First-principles data

| compound | space group | method | mean energy of a vacancy set including the random-phase approximation correction [eV] |
|---|---|---|---|
| W | - | r²SCAN with the RPA's correction | 4.09 |
| rocksalt ZrN | Fm-3m, no. 225 | r²SCAN with the RPA's correction | 1.51 |
| PtMnSb | F-43m, no. 216 | r²SCAN with the RPA's correction | 1.82 |
| CaRh4Ge6 | I-42m | r²SCAN with the RPA's correction | 1.67 |
| Ru₃Mo | P-6m2, no. 187 | r²SCAN with the RPA's correction | 2.80 |
| BiPd₂ | I4/mmm, no. 139 | r²SCAN with the RPA's correction | 1.20 |
| Pd₅Ca | P6/mmm, no. 191 | r²SCAN with the RPA's correction | 1.55 |
| CuPd₂ | I4/mmm, no. 139 | r²SCAN with the RPA's correction | 1.57 |
| BeCoNb | Imma, no. 74 | the RPA on a set of vacancies (on r²SCAN's orbitals, as a correction to PBEsol) | 2.02 |
| potarite (HgPd) | P4/mmm, no. 123 | the RPA on a set of vacancies (on r²SCAN's orbitals, as a correction to LDA) | 0.70 |
| NbSi | Cmcm, no. 63 | r²SCAN with the RPA's correction | 1.06 |
| B2 YMg | Pm-3m | r²SCAN with the RPA's correction | 1.80 |